At the SevenNet-0 (machine-learned potential) level, PbMgSSe (R-3m, #166) (R3m ordering, 12% unlike pairs) shows an energy relative to the R-3m order of 4.369 meV/atom.
According to r²SCAN, CaGeTe2 (P4/mmm, #123) has an energy relative to the R-3m order of -16.84 meV/atom.
According to GAM, Ba4AgAu2Bi (R3m, #160) (R3m ordering, 75% unlike pairs) (remark: doubtful: it includes the strain energy of another functional's geometry) has an energy relative to the R-3m order of -2.148 meV/atom.
At the SevenNet-0 (machine-learned potential) level, Y2BiTe (P4/mmm, #123) shows an energy relative to the R-3m order of 24.38 meV/atom.
According to HSE, IrCo2AgAl4 (C2, #5) (remark: doubtful: it includes the strain energy of another functional's geometry) has an energy relative to the R-3m order of -15.78 meV/atom.
According to HSE, ThBi (Pm-3m) (remark: doubtful: it includes the strain energy of another functional's geometry) has an energy relative to the R-3m order of -376.8 meV/atom.
At the HSE level, IrCo2PdGa4 (C2, #5) (remark: doubtful: it includes the strain energy of another functional's geometry) shows an energy relative to the R-3m order of -0.148 meV/atom.
According to vdW-DF-C09, CuInSe2 (C2/m) (P2/m order with 50% unlike pairs) (remark: doubtful: it includes the strain energy of another functional's geometry) has an energy relative to the R-3m order of -0.020 meV/atom.
At the GGA-PBEsol level, La2AsBi (Fd-3m, #227) shows an energy relative to the R-3m order of 0.788 meV/atom.
According to HSE, CaHfN2 (Imma, #74) (C2/m ordered phase) (remark: doubtful: it includes the strain energy of another functional's geometry) has an energy relative to the R-3m order of 184.9 meV/atom.
According to GGA-PBEsol, ordered NaBr0.5I0.5 (P4/mmm, #123) (P2/m ordering, 67% unlike pairs) has an energy relative to the R-3m order of 11.91 meV/atom.
According to GGA-PBEsol, InSbTe2 (Imma) has an energy relative to the R-3m order of 10.24 meV/atom.
At the MACE-MPA-0 (machine-learned potential) level, Y2SbTe (P4/mmm, #123) shows an energy relative to the R-3m order of 12.66 meV/atom.
According to SevenNet-0 (machine-learned potential), NaTbO2 (C2/m) (P2/m order with 50% unlike pairs) has an energy relative to the R-3m order of -0.001 meV/atom.
At the HSE12s level, La4AgZn2Al (C2/m, #12) (C2/m ordered phase) (remark: doubtful: it includes the strain energy of another functional's geometry) shows an energy relative to the R-3m order of -1.761 meV/atom.
At the HSE level, LaTlS2 (P2/m, #10) (P2/m ordering, 67% unlike pairs) (remark: doubtful: it includes the strain energy of another functional's geometry) shows an energy relative to the R-3m order of 230.8 meV/atom.
At the AM05 level, La2SbSe (Fd-3m, #227) (remark: doubtful: it includes the strain energy of another functional's geometry) shows an energy relative to the R-3m order of -0.358 meV/atom.
At the SOGGA11 level, Pt3PdSe8 (P2/m, #10) (remark: doubtful: it includes the strain energy of another functional's geometry) shows an energy relative to the R-3m order of -2.692 meV/atom.
At the EAM (force field) level, PdAu (Fd-3m, #227) shows an energy relative to the R-3m order of 0.148 meV/atom.
At the DFT-LDA level, Pb2SnCdTe4 (R3m, #160) (R3m ordering, 10% unlike pairs) (remark: doubtful: it includes the strain energy of another functional's geometry) shows an energy relative to the R-3m order of 2.765 meV/atom.
According to GGA-PBEsol, Sr2BiI (P4/mmm, #123) (P2/m ordering, 67% unlike pairs) has an energy relative to the R-3m order of 42.61 meV/atom.
At the AM05 level, ScZrP2 (Fd-3m) (remark: doubtful: it includes the strain energy of another functional's geometry) shows an energy relative to the R-3m order of 0.116 meV/atom.
According to PET-OMat-S (machine-learned potential), SrScS2 (Imma, #74) (P-1 ordered phase) has an energy relative to the R-3m order of 72.57 meV/atom.
According to EAM (force field), TiAg (Fd-3m) has an energy relative to the R-3m order of 1.818 meV/atom.